Calculations on the (10-10) surface of 4H-SiC (space group P63mc) (10.7 Å film, hydrogen-capped) with PBEsol yield an electron affinity of 2.52 eV.
With PBEsol, we obtain for the B1 MgS (110) surface (slab thickness = 14.6 Å) an electron affinity of 3.32 eV.
Calculations on a sheet of Sn2GeSe6 (space group C2/m) (2 layers) with PBE+D3 yield an electron affinity of 5.52 eV.
With PBEsol, we obtain for the Sn2CGe (11-20) surface (space group R3m) (slab thickness = 5.8 Å) an electron affinity of 4.22 eV.
Calculations on an ultrathin sheet of HfSe2 with LDA yield an electron affinity of 5.21 eV.
With LDA, we obtain for an ultrathin sheet of As2Se3 an electron affinity of 3.70 eV.
With PBE+D2, we obtain for the ordered Sc0.5In0.5N (110) surface (space group P4/mmm) (slab thickness = 11.4 Å) an electron affinity of 3.66 eV.
With r²SCAN, we obtain for the ThGeTe (100) surface (space group I4/mmm) (slab thickness = 4.2 Å) an electron affinity of 4.93 eV.